First-principles data

With r²SCAN on HSE06 geometries, we obtain for the hydrogen-carbon pair (H_i–C_N) in zinc blende BN (Q = -1, S = 1/2, point group ~Cs) (remark: this charge is never the stable one) a spin population summed over all B atoms of 0.69 electrons, a spin population summed over all C atoms of 0.01 electrons, a spin population summed over all H atoms of 0.07 electrons and a spin population summed over all N atoms of 0.23 electrons.